First-principles data

| Crystal | Space group | experiment | Method | k at 589 nm | Optical constant n at 193 nm |
|---|---|---|---|---|---|
| hexagonal O3W | P6322, #182 | O3W (P21/c): refractive index 2.3 | DFT (PBEsol) | 0.872 | 0.918 |